Computed values

PBE0-D3(BJ)//ωB97X-D3(BJ) run on gaseous W(HCOO)(OH)Cl2 (remark: the singlet is spin-contaminated, so the true gap may be twice this; strong spin-orbit coupling is left out) finished: energy of the singlet relative to the triplet = 33.2 kJ/mol
ωB97M-V//ωB97X-D3(BJ) run on gaseous Rh(EtCp) (remark: the singlet is spin-contaminated, so the true gap may be twice this) finished: energy of the singlet relative to the triplet = 26.9 kJ/mol
r2SCAN-D4//ωB97X-D3(BJ) run on gaseous IrHCl4 (remark: the singlet is spin-contaminated, so the true gap may be twice this; strong spin-orbit coupling is left out) finished: energy of the singlet relative to the triplet = 19.8 kJ/mol
PBE0-D3(BJ)//ωB97X-D3(BJ) run on gaseous WCp2 (remark: the singlet is spin-contaminated, so the true gap may be twice this; strong spin-orbit coupling is left out) finished: energy of the singlet relative to the triplet = 18.0 kJ/mol
ωB97M-V//ωB97X-D3(BJ) run on gaseous Rh(CH3)Cl2 finished: energy of the singlet relative to the triplet = 8.5 kJ/mol
PW6B95-D3(BJ)//ωB97X-D3(BJ) run on gaseous MoH2(HCOO)Cp (remark: a ground state's spin is unsure) finished: energy of the singlet relative to the triplet = -10.5 kJ/mol
ωB97M-V//PBE0-D3(BJ) run on gaseous [W(OEt)5]2 (remark: a ground state's spin is unsure) finished: energy of the singlet relative to the triplet = 20.3 kJ/mol
r2SCAN-D4//ωB97X-D3(BJ) run on gaseous PtHF5 (remark: the singlet is spin-contaminated, so the true gap may be twice this; a species has a lower, rearranged form; strong spin-orbit coupling is left out) finished: energy of the singlet relative to the triplet = 69.2 kJ/mol
PBE0-D3(BJ)//ωB97X-D3(BJ) run on gaseous NiH(tmeda)Cl, tmeda: tetramethylethylenediamine (remark: a ground state's spin is unsure) finished: energy of the singlet relative to the triplet = 8.5 kJ/mol
r2SCAN-D4//PBE0-D3(BJ) run on gaseous NiCl2(cod), cod: 1,5-cyclooctadiene (remark: a ground state's spin is unsure) finished: energy of the singlet relative to the triplet = 11.1 kJ/mol
PW6B95-D3(BJ)//ωB97X-D3(BJ) run on gaseous CoOCp(CO) (remark: the singlet is spin-contaminated, so the true gap may be twice this; a species has a lower, rearranged form) finished: energy of the singlet relative to the triplet = 25.4 kJ/mol
PW6B95-D3(BJ)//ωB97X-D3(BJ) run on gaseous Mo((CH3)3CNH)Cl3 (remark: the singlet is spin-contaminated, so the true gap may be twice this) finished: energy of the singlet relative to the triplet = 26.6 kJ/mol
PW6B95-D3(BJ)//ωB97X-D3(BJ) run on gaseous Ni(CH3)Cl (remark: the singlet is spin-contaminated, so the true gap may be twice this) finished: energy of the singlet relative to the triplet = 36.0 kJ/mol
ωB97M-V//ωB97X-D3(BJ) run on gaseous Mo(OHCH2O)(OH)I2 (remark: the singlet is spin-contaminated, so the true gap may be twice this) finished: energy of the singlet relative to the triplet = 38.7 kJ/mol
r2SCAN-D4//ωB97X-D3(BJ) run on gaseous MoH2(SiH3)Cp finished: energy of the singlet relative to the triplet = 21.0 kJ/mol
PW6B95-D3(BJ)//ωB97X-D3(BJ) run on gaseous MoOBr2 (remark: the singlet is spin-contaminated, so the true gap may be twice this) finished: energy of the singlet relative to the triplet = 25.6 kJ/mol
ωB97M-V//ωB97X-D3(BJ) run on gaseous ReCl5 (remark: the singlet is spin-contaminated, so the true gap may be twice this; strong spin-orbit coupling is left out) finished: energy of the singlet relative to the triplet = 32.3 kJ/mol
ωB97M-V//ωB97X-D3(BJ) run on gaseous Ir(SiH3)Cl2 (remark: the singlet is spin-contaminated, so the true gap may be twice this; strong spin-orbit coupling is left out) finished: energy of the singlet relative to the triplet = 23.1 kJ/mol
ωB97M-V//ωB97X-D3(BJ) run on gaseous Co(CH3O)(CO)2 (remark: the singlet is spin-contaminated, so the true gap may be twice this) finished: energy of the singlet relative to the triplet = 37.9 kJ/mol
r2SCAN-D4//ωB97X-D3(BJ) run on gaseous PtClF5 (remark: the singlet is spin-contaminated, so the true gap may be twice this; strong spin-orbit coupling is left out) finished: energy of the singlet relative to the triplet = 12.8 kJ/mol
r2SCAN-D4//ωB97X-D3(BJ) run on gaseous Ni(HCOO)Cl (remark: the singlet is spin-contaminated, so the true gap may be twice this) finished: energy of the singlet relative to the triplet = 43.2 kJ/mol
PW6B95-D3(BJ)//ωB97X-D3(BJ) run on gaseous Ir(C2H5)Cl2 (remark: a species has a lower, rearranged form; strong spin-orbit coupling is left out) finished: energy of the singlet relative to the triplet = 3.8 kJ/mol
PBE0-D3(BJ)//ωB97X-D3(BJ) run on gaseous Mo(SiH3O)(OH)Cl2 (remark: the singlet is spin-contaminated, so the true gap may be twice this) finished: energy of the singlet relative to the triplet = 34.7 kJ/mol
r2SCAN-D4//ωB97X-D3(BJ) run on gaseous Mo(CH3O)(OH)F2 finished: energy of the singlet relative to the triplet = 34.6 kJ/mol